- ferroelectric o-phase (Pca21) Hf0.5Zr0.5O2 (001) layer between two grounded Ti-terminated TiN (111) contacts, 8 cation planes thick, ordered alloy, rock-salt TiN strained to fit the film, abrupt single-domain model, polarization counted from cubic fluorite, with Al in place of the metal of the electrode's first plane at its top interface, polarized away from the top interface: spin-polarized r2SCAN+rVV10 on geometries relaxed without spin (remark: the same calculation in HSE06 missed its lab check; the film became distorted at an interface) electron barrier (interface that the polarization points away from) 0.79 eV, electron barrier (interface that the polarization points toward) 0.38 eV, hole barrier (interface that the polarization points away from) 3.78 eV, hole barrier (interface that the polarization points toward) 4.19 eV
- silanol-terminated SiO2 (α-cristobalite, (101) face) with 4.9 single ≡Si–OH sites per nm², N atom (in C12H31GaN3; bonded to 2 C and Ga; accepting an H bond from O) of reacted Ga(NEt2)3 (turned into C12H31GaN3 (with H from the slab, on O)), coverage 0.61 per nm²: PBEsol ΔSCF on r2SCAN+rVV10 geometries (remark: not checked against measurements; other products may be lower) core-level N 1s binding-energy shift (relative to N bonded to 2 C and Ga in gaseous Ga(NEt2)3) 0.52 eV
- β-Si3N4(0001) with 6.0 NH2 and 6.0 NH per nm², reaction N-H* + Ge(NMe2)4 → N-Ge(NMe2)3* + HNMe2 (first ligand exchange), 1.50 nm² cell: rev-vdW-DF2//r2SCAN+rVV10 (remark: r2SCAN+rVV10 missed its lab check on barriers) activation barrier (from the adsorbed state) 1.91 eV, transition-state energy (relative to the separated reactants) 1.25 eV, reverse barrier (from the adsorbed products) 1.85 eV, overall barrier (largest rise from any state to a later one, desorption included) 1.91 eV
- bare Ru(0001) surface, O atom (bonded to C and Si, and to Ru of the surface; one of 2 alike) of intact adsorbed Si(nPr)(OMe)3, coverage 0.63 per nm²: PBEsol ΔSCF on r2SCAN+rVV10 geometries (remark: its lab check passed, but had no case like this) core-level O 1s binding energy (from the Fermi level, calibrated to one measured line) 532.91 eV
- a shorted capacitor of polar (Pca21) Hf0.5Zr0.5O2 (001) between RuAl(110) electrodes, 8 cation planes thick, ordered alloy, CsCl-type RuAl strained to fit the film, abrupt single-domain model, polarization counted from cubic fluorite, with 1/2 O removed for each outermost cation at its top interface, polarized toward the top interface: PBEsol on r2SCAN+rVV10 geometries (remark: not checked against measurements) out-of-plane electric field in the film (negative if it opposes the polarization) -0.2 MV/cm
- tetragonal Ru2Al3 in I4/mmm, vacancy-mediated Li diffusion, on Al's site, paired with a vacancy of Al: optB86b-vdW on r2SCAN geometries (remark: the same calculation in r2SCAN missed its lab check; an upper bound) activation energy of diffusion at a fixed vacancy concentration 0.86 eV
- reaction Co(EtCp)2* → Co(EtCp)* + (EtCp)* on Co(0001): optB88-vdW//rev-vdW-DF2 (remark: this method puts whole depositions too far uphill) reaction energy (each species adsorbed separately) -1.29 eV
- fluorinated α-Al2O3(0001) with 10.2 F/nm², top Al atom (originally bonded to 3 F and 3 O) carrying 2 CH3COO (the surface has 2 F fewer), in a rebuilt form of the surface, 1.37 nm² cell: r2SCAN+rVV10 (remark: the surface has many rebuilt forms, and lower ones may exist) Bader charge of the Al atom 2.61 e, total Bader charge of the ligands -1.69 e, outward displacement of the Al atom 0.11 Å, length of the Al atom's shortest bond to the surface 1.77 Å, number of the Al atom's remaining bonds to the surface 4
- Si(100)-(2×1), with one H on each dimer atom, etch step (*Si)2(*SiH)SiH + F2(g) → (*Si)(*SiH)SiHF + *SiF (F2 breaking the Si-Si back bond; doped with P; P in place of a subsurface Si, two bonds from the site), 1.18 nm² cell: rev-vdW-DF2//r2SCAN+rVV10 (remark: not checked against measurements; a state is metallic, and so sensitive to the k-mesh) reaction energy (from the separated reactants to the product, at the best site found) -6.59 eV
- amorphous In-Zn-O with In:Zn = 1:1, In atom (with a share of the trapped electrons; neighbours O at 2.13, 2.14, 2.15 and 2.45 Å; nearest metal Zn at 2.76 Å; 1.9 Å from the defect) at an O vacancy (charge 0; the missing O was bonded to 1 In and 2 Zn; nearest metals Zn at 1.4 Å, Zn at 1.7 Å, In at 1.9 Å, Zn at 3.4 Å and Zn at 3.5 Å): HSE06 ΔSCF on r2SCAN geometries (remark: not checked against measurements; a learned potential made the glass) core-level In 3d binding-energy shift (relative to its element's mean in the defect-free film) 0.07 eV
- three-Si-backbonded C dangling bond plus OH near the interface between SiO2 and the polar faces of 4H-SiC, 0.9 Å into the 4H-SiC from interface 2, the C face, (000-1), of 4H-SiC against SiO2: r2SCAN (remark: one site in one model; its depth differs with its charge; this method missed its lab check) O-H bond length (charge state 0) 0.979 Å, harmonic O-H stretch wavenumber (charge state 0) 3335 cm-1, anharmonic O-H stretch wavenumber (charge state 0) 3032 cm-1, harmonic O-D stretch wavenumber (charge state 0) 2428 cm-1, anharmonic O-D stretch wavenumber (charge state 0) 2268 cm-1
- rutile TiO2 with 1 Sc for Ti and 1 interstitial Li in 16 formula units, lowest arrangement found, stress-free, space group P1, the ideal rutile cell's axes a ≤ b: r2SCAN+rVV10 (remark: not checked against measurements; the rutile cell can't hold a distortion that may lower it) lattice constant a 4.590 Å, lattice constant b 4.654 Å, lattice constant c 2.960 Å, volume per formula unit 31.61 Å³, largest deviation of a cell angle from 90° 0.2 degrees